Calculated properties

- FeB-type TiSi (space group Pnma, no. 62), [001]–[100] shear strain: +2.4%: r²SCAN density of states within about 0.2 eV of the Fermi energy 0.281 states/eV per atom, strain energy per atom 2.748 meV atom⁻¹, shear component of the stress tensor 2.471 GPa
- lutetium germanide LuGe (space group Cmcm, no. 63), same cell size and shape as YGe: r²SCAN incompressibility 62 GPa